Calculated properties

* Ru₇Mo in P-6m2, hexagonal: isotropic Eliashberg theory in r²SCAN Tc obtained from the isotropic Eliashberg equations with the r²SCAN functional 2.6 K